DFT results

| Compound | Symmetry | System | Theory | Remark | Result |
|---|---|---|---|---|---|
| ScPt4In3 | I4/mmm | - | r2SCAN | - | permittivity at 633 nm (ε1) -11; permittivity at 633 nm (ε2) 12 |
| La4IrSi | P21/m | - | r2SCAN | - | plasma frequency 2.05 eV; rms Fermi velocity 2.29 ×10⁵ m/s; resistivity times mean free path 29.0 ×10⁻¹⁶ Ω m²; lowest plasma frequency 1.86 eV; highest plasma frequency 2.14 eV; resistivity times mean free path along best axis 27.1 ×10⁻¹⁶ Ω m² |
| NaMg4V3O12 | I-42d | - | r²SCAN shifted to the HSE06 gap | - | refractive index at 589 nm (across c) 2.02; refractive index at 589 nm (along c) 1.95 |
| Bi2InHf | R-3m, no. 166 | - | r²SCAN+rVV10 | - | electrons per atom (filled shells, Bi 6s) 1.8; band centre from the Fermi level (filled shells, Bi 6s) -11.13 eV; electrons per atom (filled shells, Bi 6p) 3.2; band centre from the Fermi level (filled shells, Bi 6p) -3.21 eV |
| Hf4In5Ga2 | P2/m | - | r2SCAN | - | permittivity at 633 nm (ε1) 5.2; permittivity at 633 nm (ε2) 25 |
| Au5Pd5Ba2 | Pmmm, no. 47 | - | r2SCAN | - | elastic constant (C44) 36.5 GPa; elastic constant (C55) 40.1 GPa; elastic constant (C66) 46.4 GPa |
| PtLaSb | F-43m, no. 216 | - | r²SCAN+rVV10 | - | energy above hull 55 meV/atom; cohesive energy 5.65 eV/atom; density 9.59 g/cm³; formation energy with spin-orbit coupling -1.247 eV/atom |
| CaBiCuSe3 | P21/m | - | r²SCAN+rVV10 shifted to the HSE06 gap | - | refractive index at long wavelengths 3.06; electronic permittivity 9.37; refractive index at 589 nm 3.54; birefringence at long wavelengths 0.080; birefringence at 589 nm 0.222; onset of direct absorption at 1 per μm 2.25 eV |
| Pd6Ca5Sr | Immm, no. 71 | - | r2SCAN | - | resistivity times mean free path along worst axis 20.8 ×10⁻¹⁶ Ω m² |
| Bi6SnO12 | R-3 | 119Sn Mössbauer spectrum | r2SCAN | - | isomer shift against CaSnO3 or SnO2 (Sn) 0.16 mm/s; quadrupole splitting (Sn) -0.28 mm/s; field gradient Vzz (Sn) 3.42 ×10²¹ V/m²; field gradient's asymmetry (Sn) 0.00 |
| ordered BaMg2Sn0.5Ge1.5 | P-4m2, no. 115 | - | r2SCAN | - | absorption of a small sphere in water (400 to 700 nm) 10 μm²/μm³; absorption of a small sphere in water (700 to 1350 nm) 9.5 μm²/μm³ |
| Pd3InO6 | Cmmm | - | HSE06 | - | computed band gap 0.0 eV |
| Sc8Ni2Au | C2/m | - | r2SCAN | - | states at the Fermi level 0.77 per eV per atom |
| Pd3NiCo | P21/m, no. 11 | - | r2SCAN | - | magnetisation 0.68 T; spin polarisation at Fermi level -71 % |
| C16H19ClFN | P-1, no. 2 | - | r²SCAN+rVV10 shifted to the HSE06 gap | - | refractive index at 589 nm (at 41° from b) 1.60; refractive index at 589 nm (at 11° from c) 1.80; refractive index at 589 nm (at 22° from a) 1.82 |
| SrNi5Si2 | Immm | - | r2SCAN | - | permittivity at 633 nm (ε1) -7.8; permittivity at 633 nm (ε2) 17 |
| Al8ZrSc3 | R3m, no. 160 | - | r2SCAN | metallic, and in good metals electrons carry most of the heat | bulk over shear modulus 1.17; longitudinal sound speed 7.98 km/s; transverse sound speed 5.05 km/s; mean sound speed 5.55 km/s; Debye temperature 633 K; minimum lattice thermal conductivity 1.5 W/(m K) |
| CuMnRhSe4 | Imma | - | r2SCAN | - | states at the Fermi level 0.36 per eV per atom |
| MnCo3La4O12 | P-1, no. 2 | - | r²SCAN+U shifted to the HSE06 gap | - | computed onset above band gap 0.21 eV; onset of direct absorption at 10 per μm 1.41 eV; direct absorption at 589 nm 24 per μm; efficiency of an ideal solar cell 0.5 μm thick by direct absorption 26.9 % |
| K3DySi2O7 | P63/mcm | - | r2SCAN | - | field gradient Vzz (Si) 2.65 ×10²¹ V/m²; field gradient's asymmetry (Si) 0.17 |
| NpPb2NaBr8 | P2/m, no. 10 | - | r²SCAN+rVV10 | - | formation energy -1.4 eV/atom |
| InTlSiF6 | P3m1, no. 156 | - | r2SCAN | - | volume 16 Å³/atom |
| NaKFrSb | P-3m1, no. 164 | - | r²SCAN+rVV10 shifted to the HSE06 gap | - | computed onset above band gap 0.19 eV; onset of direct absorption at 10 per μm 1.85 eV; direct absorption at 589 nm 32 per μm; efficiency of an ideal solar cell 0.5 μm thick by direct absorption 23.1 % |
| CdTlK2Cl5 | Immm, no. 71 | - | r²SCAN+rVV10 shifted to the HSE06 gap | - | refractive index at long wavelengths 1.73; electronic permittivity 2.99; refractive index at 589 nm 1.76; birefringence at long wavelengths 0.027; birefringence at 589 nm 0.031; Abbe number 33 |
| Sc2SbO | Pmmn, no. 59 | - | r2SCAN | - | plasma frequency 3.39 eV; rms Fermi velocity 4.43 ×10⁵ m/s; resistivity times mean free path 19.8 ×10⁻¹⁶ Ω m²; lowest plasma frequency 0.89 eV; highest plasma frequency 4.19 eV; resistivity times mean free path along best axis 12.8 ×10⁻¹⁶ Ω m² |
| AuBa8N2 | C2/m, no. 12 | - | r²SCAN+rVV10 | - | formation energy -0.4 eV/atom |
| Ba3Hf2ZrO9 | P-3m1 | - | HSE06 | - | computed band gap 5.0 eV |
| Fe2MnI8 | C2/m, no. 12 | - | r²SCAN+U+rVV10 | - | field gradient Vzz (Mn) 1.07 ×10²¹ V/m²; field gradient's asymmetry (Mn) 0.22; quadrupole coupling size (Mn) 8.50 MHz; highest NQR line (Mn) 2.53 MHz; field gradient Vzz (Fe) -3.25 ×10²¹ V/m²; field gradient's asymmetry (Fe) 0.61 |
| PbGe2I6 | R-3m, no. 166 | - | r²SCAN+rVV10 | - | electron mass (in the ab plane) 0.26 m_e; electron mass (along c) 28 m_e |
| NiHgCsF6 | Imma, no. 74 | - | HSE06 | - | sizes of the largest moments within atomic spheres (Ni) 0.86 μB |
| Ba6SbI3Br2 | C2/m, no. 12 | - | r²SCAN+rVV10 | - | electrons per atom (filled shells, I 5p) 5.7; band centre from the Fermi level (filled shells, I 5p) -5.62 eV; electrons per atom (filled shells, Br 4p) 5.7; band centre from the Fermi level (filled shells, Br 4p) -6.40 eV |
| chalcopyrite GaAs0.5P0.5 | - | - | r2SCAN | - | distance to the next valence band 0.00 eV |